orthorhombic As3Ga3In2Sb2(100) surface in Imm2, 8.5 Å slab; HLE16; computed Eg^dir 1.337 eV
HfScZn2, (110) surface slab, around 9 angstroms thick, outermost hafnium swapped out for yttrium; HSE06; computed Eg 0.00 eV
HfTa6Mo2 in C2/m, (001) surface, 9.4 Å film; r2SCAN+SOC; E_vac − EF 3.80 eV
rhombohedral IrSr2Zn in R3m, V_Ir⁰, 28-atom host supercell, chemical potentials taken from the elemental phases; r2SCAN+SOC (remark: doubtful: it includes the strain energy of another functional's geometry); ΔEf 0.81 eV
orthorhombic C7GeSi7Sn in Pmm2, C_i⁰, supercell size: 32 atoms; MS0; DOS within ~0.4 eV of EF 0.196 states/eV per atom
tetragonal AlTa2(001) surface in I41/amd, 19.4 Å slab; rev-vdW-DF2 (remark: doubtful: it includes the strain energy of another functional's geometry); surface energy γ 2.31 J/m2
orthorhombic Al5Cd6Ga3Pt2Sr4 in Fmm2; PET-MAD-S 1.6 (machine-learned potential); heat of formation -0.41 eV per atom
CaAlSiO4F in C2/c, In substituting for Si, 1 in 4; PBEsol+SOC; net spin magnetization integrated over the cell 0.999 μ_B; maximum site-projected spin moment 0.344 μ_B; maximum on-site orbital magnetic moment (absolute value) 0.002 μ_B